Computed values

| compound | functional | remark | result |
|---|---|---|---|
| a-SrO on top of 4H-SiC | r²SCAN with hybrid band edges | a learned potential made the glass | valence band step from the insulator to the semiconductor 1.86 eV |
| Fm-3m TiC(100)/Fm-3m NbN(100) stack | r²SCAN+rVV10 | - | separation work 4.15 J/m²; shortest nearest-neighbour distance across the interface 2.16 angstrom; contact potential difference Φ(film) − Φ(substrate) 1.28 eV |